Computed values

formula; system; method; remark; Ga 1s XPS binding energy shift (initial-state approximation) referenced to the mean of all Ga sites in the defect-free film [eV]; Ga 1s binding energy shift without final-state effects, relative to the same atom in the absence of the defect [eV]
In-Ga-O in the amorphous phase (In:Ga at. ratio 1:2); "Ga atom (bonded to 5 O; to 4 O without the defect; 3.61 Å from the defect) at interstitial H (charge -1; as H on metal; nearest metals In at 1.8 Å, In at 2.0 Å, Ga at 2.7 Å, Ga at 2.9 Å and Ga at 3.0 Å)"; r2SCAN; "not checked against measurements; a learned potential made the glass; usually not the lowest form at this charge; without the cell's charged background, about 0.2 eV higher per unit of positive charge; with the core hole its sign may differ"; -0.29; -0.31
Ga-Zn-O in the amorphous phase (Ga:Zn at. ratio 1:1); "Ga atom (bonded to 4 O; 3.84 Å from the defect) at an O vacancy (charge +2; the missing O was bonded to 1 Ga and 3 Zn; nearest metals Ga at 2.1 Å, Zn at 2.2 Å, Zn at 2.3 Å, Zn at 2.4 Å and Zn at 3.7 Å)"; r2SCAN; "not checked against measurements; a learned potential made the glass; without the cell's charged background, about 0.2 eV higher per unit of positive charge; with the core hole its sign may differ"; 0.22; 0.50
amorphous In-Ga-Zn-O (In:Ga:Zn = 1:4:1); "Ga atom (bonded to 4 O; 3.40 Å from the defect) at interstitial H (charge -1; as H on metal; nearest metals Zn at 1.7 Å, In at 1.8 Å, Ga at 2.8 Å, Ga at 2.9 Å and Ga at 3.4 Å)"; r2SCAN; "not checked against measurements; a learned potential made the glass; usually not the lowest form at this charge; without the cell's charged background, about 0.2 eV higher per unit of positive charge; with the core hole its sign may differ"; -0.21; -0.11
amorphous In-Ga-Zn-O (In:Ga:Zn = 1:2:1); "Ga atom (bonded to 4 O; 3.74 Å from the defect) at an O vacancy (charge +2; the missing O was bonded to 2 Ga and 1 Zn; nearest metals Ga at 2.5 Å, Zn at 2.7 Å, Ga at 2.7 Å, Ga at 2.9 Å and Ga at 3.1 Å)"; r2SCAN; "not checked against measurements; a learned potential made the glass; without the cell's charged background, about 0.2 eV higher per unit of positive charge; with the core hole its sign may differ"; 0.40; 0.09
Ga-Zn-O in the amorphous phase (Ga:Zn at. ratio 1:2); "Ga atom (with a share of the trapped electrons; neighbours O at 1.84, 1.88 and 1.92 Å; nearest metal Zn at 2.53 Å; 1.54 Å from the defect) at an O vacancy (charge 0; the missing O was bonded to 2 Ga and 2 Zn; nearest metals Ga at 1.5 Å, Zn at 1.5 Å, Ga at 1.9 Å, Zn at 2.9 Å and Ga at 3.5 Å)"; r2SCAN; "not checked against measurements; a learned potential made the glass; with the core hole its sign may differ"; -0.06; 0.09
Ga-Zn-O in the amorphous phase (Ga:Zn at. ratio 5:1); "Ga atom (bonded to 5 O; 3.36 Å from the defect) at an O vacancy (charge +2; the missing O was bonded to 3 Ga; nearest metals Ga at 1.7 Å, Ga at 2.4 Å, Ga at 2.7 Å, Ga at 2.9 Å and Ga at 3.2 Å)"; r2SCAN; "not checked against measurements; a learned potential made the glass; without the cell's charged background, about 0.2 eV higher per unit of positive charge; with the core hole its sign may differ"; 0.30; 0.24
amorphous In-Ga oxide (In:Ga = 1:5); "Ga atom (bonded to 5 O; 3.95 Å from the defect) at an O vacancy holding one H (charge +1; as H on metal; the missing O was bonded to 1 In and 2 Ga; nearest metals Ga at 1.6 Å, In at 2.3 Å, Ga at 2.7 Å, Ga at 2.9 Å and Ga at 3.2 Å)"; r2SCAN; "not checked against measurements; a learned potential made the glass; includes a lasting rearrangement of the glass; without the cell's charged background, about 0.2 eV higher per unit of positive charge; with the core hole its sign may differ"; 0.16; 0.20
amorphous Ga2O3; "Ga atom (bonded to 6 O; 3.92 Å from the defect) at interstitial H (charge -1; as a hydroxyl; nearest metals Ga at 2.4 Å, Ga at 2.5 Å, Ga at 2.6 Å, Ga at 2.6 Å and Ga at 2.9 Å)"; r2SCAN; "not checked against measurements; a learned potential made the glass; metals trap two of the electrons; includes a lasting rearrangement of the glass; without the cell's charged background, about 0.2 eV higher per unit of positive charge; with the core hole its sign may differ"; -0.14; -0.24